Within PBEsol, Cu<sub>3</sub>O<sub>5</sub>Sr<sub>2</sub> [Immm] (-3% biaxial strain in the (100) plane) is found to have a distance from Sr to its farthest first-shell neighbor of 2.713 angstrom and a strain component in the direction normal to (100) of 3.086 %.